Simulation summary

formula, space group, functional, modulus of elasticity in shear [GPa], Young's modulus [GPa], Poisson ratio (ν), density [g/cm³], bulk modulus [GPa], universal anisotropy index (5G_V/G_R + K_V/K_R − 6)
cubic Ba2CoWO6 (barium cobalt tungsten oxide), No. 225, r²SCAN+U, 67.7, 175, 0.29, 7.59, 141, 0.57